Calculated properties

Crystal; Symmetry; System; Method; Remark; Result
Co-doped wurtzite ZnO with Co on 4.17% of cation sites; -; stress-free, one quasi-random Zn46Co2O48 cell; r2SCAN+rVV10; -; density 5.753 g/cm³
As substitution for Si at the (114)[1-10] symmetric tilt GB in C11b-type WSi₂; -; substituting for Si 0.2 Å from the boundary plane, one solute atom per 0.82 nm²; r2SCAN meta-GGA; not checked against measurements; segregation energy from a substitutional site in bulk WSi2 (negative if bound) -0.24 eV
β-Si3N4(0001) with 6.0 NH2 and 6.0 NH per nm²; -; etch step (*N)2(*NH)SiF + HF(g) → (*N)2SiF2···*NH2 (HF adding across the Si-N back bond (to *NH), with a neighbouring group of the surface as the proton's relay), 1.50 nm² cell; HSE06-D3(BJ)//r2SCAN+rVV10; not checked against measurements; adsorption energy before reaction (negative if bound) -0.72 eV
monoclinic ZrO2; P21/c; Cl on O's site next to a vacancy of O, charge 0, spin 1/2, on the O site with 3 Zr at a mean 2.09 Å and the O site with 3 Zr at a mean 2.09 Å, about C1 symmetry, nucleus: Zr with 7 O at 2.06 to 2.25 Å, 3.36 Å from the atom with the most spin; HSE06 hybrid DFT; "hardly checked against measurements for such a metal; much of the isotropic part may be the PAW potential's error; the isotropic part is numerically unsure by about 3 MHz; the orbital term is left out, and may be large; the isotropic part lacks core polarization"; "principal ⁹¹Zr hyperfine value (smallest in size) -4.54 MHz; principal ⁹¹Zr hyperfine value (middle in size) -5.93 MHz; principal ⁹¹Zr hyperfine value (largest in size) -7.14 MHz"
H interstitial near where Si₃N₄ meets the (1-100) face of GaN; -; 0.8 Å into the amorphous Si3N4 from interface 2, bonded to 1 N at charge +1, bonded to 1 Ga + 1 Si at charge -1; HSE06 hybrid DFT; "one site in one model; one charge is only metastable; this method missed its lab check"; "transition level above valence band of amorphous Si3N4 (+1/-1) 2.41 eV; transition level below conduction band of amorphous Si3N4 (+1/-1) 2.03 eV"
clean GaP(110) surface; -; reaction Be (adatom) + Ga (top layer) → Be (top layer) + Ga (adatom) (an adatom's exchange into the top layer), 1.25 nm² cell; RPBE//r2SCAN+rVV10; not checked against measurements; "activation barrier 0.39 eV; reverse barrier 1.73 eV"
non-crystalline In-Ga oxide of metal composition In:Ga = 1:1; -; "Ga atom (neighbours O at 1.84, 1.87 and 1.87 Å; H at 1.67 Å; nearest metal Ga at 2.98 Å; 1.67 Å from the defect) at an O vacancy holding one H (charge +1; as H on metal; the missing O was bonded to 3 Ga; nearest metals Ga at 1.7 Å, Ga at 2.0 Å, Ga at 2.3 Å, Ga at 3.3 Å and In at 3.5 Å)"; HSE06 ΔSCF on r2SCAN geometries; "not checked against measurements; a learned potential made the glass; without the cell's charged background, about 0.2 eV higher per unit of positive charge"; core-level Ga 2p binding-energy shift (relative to its element's mean in the defect-free film) 0.22 eV
P3̅m1 HfS₂ with V at 6.2×10²⁰ cm⁻³ on 4.17% of Hf sites; -; bulk layered crystal, periodic array of neutral dopants, at the undoped r2SCAN+rVV10 lattice; r2SCAN+rVV10; not checked against measurements; "mean linear lattice strain if the cell were freed -0.251 %; lattice strain along c if the cell were freed -0.147 %; lattice strain perpendicular to c if the cell were freed -0.303 %; linear lattice strain per dopant density -4.05 Å³; computed change in the band gap from the dopants' lattice strain alone -0.028 eV"
Sc diffusion in bulk hcp Ru; -; -; r2SCAN meta-GGA; this method missed its lab check; "energy of the substitutional Sc above the most stable state of Sc there 0.00 eV; energy of the pair of substitutional Sc and a vacancy on Ru sites above the most stable state of Sc there 2.48 eV"
an As dangling bond (backed by two Ga) near the interface of Al2O3 on As-terminated GaAs(001); -; 0.7 Å into the GaAs from interface 1, the upper As-terminated (001) face of GaAs against Al2O3, total charge 0, reaction: As-H → bare As + H on a nearby anion; HISS; "one path at one site in one model; the atom ends bonded to another, not bare; not checked against measurements"; "reverse barrier 0.38 eV; reaction energy (final less initial state) 1.16 eV"
monoclinic HfO2; P21/c; La on Hf's site next to interstitial H, in its lowest form at each charge; r2SCAN meta-GGA; not checked against measurements; "lowest principal value of the elastic dipole (positive if it expands the crystal) (charge 0) 12.6 eV; middle principal value of the elastic dipole (positive if it expands the crystal) (charge 0) 22.5 eV; highest principal value of the elastic dipole (positive if it expands the crystal) (charge 0) 24.1 eV"
gaseous SiH(NiPr2); -; name: (diisopropylamido)hydridosilicon; binary-encounter-Bethe (BEB) theory on G0W0 levels//ωB97X-D3(BJ); not checked against measurements; "total electron-impact ionization cross section at 70 eV 24.0 Å²; total electron-impact ionization cross section at 100 eV 23.0 Å²; total electron-impact ionization cross section at 200 eV 17.9 Å²; total electron-impact ionization cross section at 500 eV 10.3 Å²; total electron-impact ionization cross section at 1000 eV 6.20 Å²"
Br:CdSe in the wurtzite (P6₃mc) structure at [Br] = 2.4×10²⁰ cm⁻³, i.e. 1.39% of the Se sites; -; periodic array of neutral dopants, at the undoped r2SCAN+rVV10 lattice, no spin-orbit coupling; LAK on r2SCAN geometries; not checked against measurements; "band velocity relative to the undoped band's (corrected for the array's band folding, at the Fermi surface) 0.99; spectral weight kept by the unfolded band (at the Fermi surface) 98 %; share of the band on Br (at the Fermi surface) 0.7 %; share of the band on the replaced atom before doping (at the Fermi surface) 0.7 %"
cadmium telluride (CdTe); -; Os atom occupying a Cd lattice site, net spin 1 μB at charge +1 and 2 μB at charge 0; HSE06 hybrid DFT; the spin is unsure; "transition level above valence band (+1/0) 0.89 eV; transition level below conduction band (+1/0) 0.63 eV"
V_Al near the interface of coherently strained Al₀.₅Ga₀.₅N on GaN(0001); -; 4.1 Å into the Al0.5Ga0.5N from interface 1, the Ga face, (0001), of GaN against Al0.5Ga0.5N, at a site bonded to 4 N; HSE06 hybrid DFT; "one site in one model; the defect moves or rebonds away from this site"; "net spin moment (charge state +3) 0.00 μB; shortest distance across the vacancy, N-N (charge state +3) 1.26 Å"
pristine W(110) slab; -; band of the Si-C stretch of CH3 bonded to Si (one mode per cell) at the reacting site after the step SiMe3(NMe2) → SiMe3* + NMe2*, 1.1 nm² cell; r2SCAN+rVV10; the product may have lower forms; "mean length of the stretching bonds 1.900 Å; Cartesian force constant between the bond's two atoms (along the bond) 11.7 eV/Å²"
a single Cu adatom at a close-packed step of Ni(100); -; -; transition-state theory on r2SCAN+rVV10 with RPBE's prefactor; "this method missed its lab check on barriers; the prefactor is assumed, and may be tenfold off"; "rate per path of descending the step by exchange (25 °C) 9.6e-06 s⁻¹; rate per path of descending the step by exchange (100 °C) 0.032 s⁻¹; rate per path of descending the step by exchange (250 °C) 320 s⁻¹; rate per path of descending the step by exchange (400 °C) 54000 s⁻¹"
cubic Nb; Im-3m; B bound to a monovacancy, vacancies in equilibrium, under 1 bar each of B2H6 and H2, if no compound forms; r2SCAN+rVV10 on rescaled r2SCAN geometries; not checked against measurements; log10 of the solubility in B atoms per host atom (100 °C) -8.7
bixbyite Sc₂O₃; -; F atom occupying an O lattice site neighboring an Al atom occupying a Sc lattice site, charge +1, C1 symmetry; HSE06 at r2SCAN's lattice; -; "bond length Al-O (the shortest at the defect) 1.846 Å; mean distance from F to 2 Sc neighbours (for the defect's F) 2.186 Å"
gaseous BMe2(Me-amd); -; name: (N,N'-dimethylacetamidinato)dimethylborane; ωB97M-V without VV10//ωB97X-D3(BJ); -; dipole moment 3.87 D
conversion of adsorbed AlH₃Cl and adsorbed RuCl₃ into adsorbed RuHCl₃ and adsorbed AlH₂Cl on Al/Ru-terminated RuAl(110); -; -; harmonic transition-state theory on optB88-vdW//rev-vdW-DF2; "the same calculation in rev-vdW-DF2 missed its lab check on barriers; the path may rise further; only an estimate, as no saddle converged"; "log10 of the forward rate constant in s⁻¹ (200 °C, per site at unit coverages) 12.1; log10 of the forward rate constant in s⁻¹ (300 °C, per site at unit coverages) 12.2; log10 of the forward rate constant in s⁻¹ (400 °C, per site at unit coverages) 12.3; log10 of the backward rate constant in s⁻¹ (300 °C, per site at unit coverages) 1.0"
encounter complex in the gas-phase protolytic reaction of MoF₅ with N₂H₄ yielding Mo(NH₂NH)F₄ and HF; -; doublet; r2SCAN-D4//ωB97X-D3(BJ); not checked against measurements; enthalpy at 298 K relative to the separated reactants -144.2 kJ/mol
amorphous In-Ga-Zn oxide (In:Ga:Zn = 5:1:6); -; In atom (bonded to 5 O at 2.05 to 2.29 Å), defect-free, quenched sample 6; HSE06 on r2SCAN geometries; "such values missed their lab check, which had only other elements; a learned potential made the glass; the sign means little, as η is near 1"; quadrupole coupling C_Q of ¹¹⁵In 294 MHz
amorphous oxide with a metal composition of In:Ga:Zn = 1:1:2; -; "Zn atom (bonded to 4 O; 3.12 Å from the defect) at an O vacancy with one H 3.1 Å away (charge -1; as H on metal; the missing O was bonded to 1 In, 1 Ga and 2 Zn; the metals nearest to the vacant site are In at 1.7 Å, In at 2.1 Å, Zn at 2.2 Å, Ga at 2.7 Å and Zn at 3.2 Å)"; r2SCAN meta-GGA; "not checked against measurements; a learned potential made the glass; metals trap two of the electrons, and in HSE06 such forms are almost never as stable as charge +1; includes a lasting rearrangement of the glass; without the cell's charged background, about 0.2 eV higher per unit of positive charge; with the core hole its sign may differ"; "initial-state Zn 1s binding-energy shift (relative to its element's mean in the defect-free film) -0.30 eV; initial-state Zn 1s binding-energy shift (relative to the same atom without the defect) 0.23 eV"
H in place of one Ir atom 3.5 Å below the Si-terminated IrSi(011) surface; -; axes b < a < c, H sits at the side of the vacancy, whose formation is included; RPBE on rescaled rev-vdW-DF2 geometries; the same calculation in rev-vdW-DF2 missed its lab check on pure metals; substitution energy (H taken from gaseous ½ H2, Ir returned to solid Ir) 1.62 eV
bare NiSi(010), in the setting Pnma, whose b is the shortest axis; -; "surface Ni atom (bonded to 6 Si, and to Ti of the adsorbate; 1.3 Å below the adsorbate-free surface's top heavy atom; one of 2 alike) beside reacted TiI4 (split into I2Ti (on Ni and Si), I (on Si) and I (on Ni)), coverage 0.89 per nm²"; r2SCAN+rVV10; "the thin slab distorts; the surface is metastable, as it has a lower form; other products may be lower"; "shortest bond length Ni-Si 2.32 Å; longest bond length Ni-Si 2.49 Å; bond length Ni-Ti (to the adsorbate) 2.98 Å"
interstitial H near the interface of monoclinic ZrO2(001) on amorphous SiO2; -; 0.7 Å into the amorphous SiO2 from interface 1, bonded to 1 O at charge +1, bonded to 1 Si at charge -1; HISS; "one site in one model; a metastable level in HSE06; the same calculation in HSE06 missed its lab check"; transition level above valence band of monoclinic ZrO2 (0/-1) 2.86 eV
gaseous Ta(SiMe3)Cl4; -; name: tetrachloro(trimethylsilyl)tantalum; binary-encounter-Bethe (BEB) theory on G0W0 levels//ωB97X-D3(BJ); not checked against measurements; "total electron-impact ionization cross section at 10 eV 0.158 Å²; total electron-impact ionization cross section at 12 eV 0.882 Å²; total electron-impact ionization cross section at 15 eV 4.64 Å²; total electron-impact ionization cross section at 20 eV 12.7 Å²; total electron-impact ionization cross section at 30 eV 23.0 Å²; total electron-impact ionization cross section at 50 eV 30.6 Å²"
amorphous In₂O₃; -; "In atom (neighbours O at 2.06, 2.10, 2.15, 2.17 and 2.18 Å; nearest metal In at 2.93 Å; 2.42 Å from the defect) at an O vacancy (charge +2; the missing O was bonded to 4 In; nearest metals In at 2.4 Å, In at 2.4 Å, In at 2.4 Å, In at 2.5 Å and In at 3.1 Å)"; HSE06 on r2SCAN geometries; "such values missed their lab check, which had only other elements; a learned potential made the glass; the sign means little, as η is near 1"; "quadrupole coupling C_Q of ¹¹⁵In -276 MHz; field-gradient asymmetry η 0.92"
amorphous In-Ga-Zn oxide (In:Ga:Zn = 1:4:1); -; O atom (bonded to 3 Ga at 1.85 to 2.09 Å) (the lower in coupling of 2 such), defect-free, quenched sample 8; r2SCAN meta-GGA; "such values missed their lab check; a learned potential made the glass"; "quadrupole coupling C_Q of ¹⁷O 3.89 MHz; field-gradient asymmetry η 0.63"
bare Au(111); -; "band of the Au-Si stretch of Si bonded to Au and three C (mixed with the skeletal bend at Si bonded to Au and three C; one mode per cell) at the reacting site after the step SiMe3(NMe2) → SiMe3* + NMe2*, 1.2 nm² cell"; r2SCAN+rVV10; "the real surface's full reconstruction is left out; the product may have lower forms"; "mean length of the stretching bonds 2.401 Å; Cartesian force constant between the bond's two atoms (along the bond) 6.0 eV/Å²; share of the named motion in the band 50 %"
rhombohedral perovskite LaAlO₃; -; Bi atom occupying an Al lattice site, in its lowest form at each charge; r2SCAN meta-GGA; "rough, as the host's stress is far from linear; not checked against measurements"; "lowest principal value of the elastic dipole (positive if it expands the crystal) (charge +2, Fermi level at the valence band top) 22.8 eV; middle principal value of the elastic dipole (positive if it expands the crystal) (charge +2, Fermi level at the valence band top) 26.3 eV; highest principal value of the elastic dipole (positive if it expands the crystal) (charge +2, Fermi level at the valence band top) 26.3 eV"